Simulation summary

[RPBE] Σ43 (761)[-111] symmetric tilt grain boundary in bcc Mo (remark: the same calculation in r2SCAN missed its lab check): grain boundary energy = 1.500 J/m²
[r²SCAN] Σ35 (513)[11-2] symmetric tilt grain boundary in fluorite NiSi2 (remark: not checked against measurements; a lower structure may exist): grain boundary energy = 0.938 J/m², excess volume per area = 0.23 Å
[PBEsol] asymmetric 21.8° grain boundary (1 -5 3)/(1 -17 5) (Σ21) in fcc Ir (remark: not checked against measurements): grain boundary energy = 1.86 J/m²
[RPBE] Σ37 (743)[-111] symmetric tilt grain boundary in bcc W (remark: the same calculation in r2SCAN missed its lab check; may depend on the cell's size): grain boundary energy = 1.816 J/m²
[r²SCAN] (313) twin in C54-type TiSi2, lattice parameters ordered a < b < c (remark: not checked against measurements): grain boundary energy = 1.348 J/m², excess volume per area = 0.15 Å
[PBEsol] (101) symmetric tilt grain boundary with tilt axis [010] in C11b MoSi2 (remark: not checked against measurements): grain boundary energy = 0.686 J/m²
[RPBE] the Σ3 (552)/(112)[1-10] asymmetric tilt grain boundary in fcc Cu (remark: the same calculation in r2SCAN missed its lab check): grain boundary energy = 0.257 J/m²
[r²SCAN] asymmetric 81° grain boundary (5 -2 2)/(-9 5 -6) in L10 TiAl (remark: not checked against measurements; sensitive to the k-points): grain boundary energy = 1.07 J/m²
[r²SCAN] the Σ3 (110) twist grain boundary in diamond-cubic C (remark: not checked against measurements): grain boundary energy = 4.327 J/m², excess volume per area = 0.10 Å
[RPBE] asymmetric 48.9° grain boundary (1 -4 0)/(-10 -2 7) (Σ51) in bcc Nb (remark: not checked against measurements; may depend on the cell's size): grain boundary energy = 1.19 J/m²
[r²SCAN] Σ3 (111)[1-10] symmetric tilt grain boundary in rock-salt MgO (remark: not checked against measurements): grain boundary energy = 0.692 J/m², excess volume per area = 0.12 Å
[r²SCAN] asymmetric 48.2° grain boundary (5 -7 1)/(-1 -1 1) (Σ15) in L12 Ni3Si (remark: not checked against measurements): grain boundary energy = 1.35 J/m²